First-principles data

hybrid DFT (HSE06) gives LaYCu2S2Te2 in Pc, #7 a Debye temperature ΘD from the average sound velocity of 261.1 K.

DFT (PBEsol) predicts that KZrSe2F in P21/m, #11 has a Debye temperature ΘD from the average sound velocity of 210.0 K.

DFT (PBEsol) predicts that Nb6Mo5Ge in Immm, #71 has a Debye temperature ΘD from the average sound velocity of 381.3 K.

DFT (PBEsol) predicts that TiMoAl2 in Imm2, #44 has a Debye temperature ΘD from the average sound velocity of 440.1 K.

DFT (r2SCAN) predicts that MgHg3SeTe3 in Pmm2, #25 has a Debye temperature ΘD from the average sound velocity of 149.6 K.

DFT (PBEsol) gives Cd2Ge2PAs3 in C2, #5 a Debye temperature ΘD from the average sound velocity of 274.1 K.

DFT (PBEsol) gives ZrTi3V2C6 in C2/m, #12 a Debye temperature ΘD from the average sound velocity of 887.5 K.

PET-OMat-S (machine-learned potential) predicts that Co12Cu3Pd in P-6m2, #187 has a Debye temperature ΘD from the average sound velocity of 422.9 K.

PET-OMat-S (machine-learned potential) predicts that Cu8Pt3 in C2/m, #12 has a Debye temperature ΘD from the average sound velocity of 288.4 K.

MACE-MPA-0 (machine-learned potential) gives Ag2HgGeO2Te2 in C2, #5 a Debye temperature ΘD from the average sound velocity of 156.4 K.

DFT (PBEsol) predicts that HfZr2Cu in P4/mmm, #123 has a Debye temperature ΘD from the average sound velocity of 287.8 K.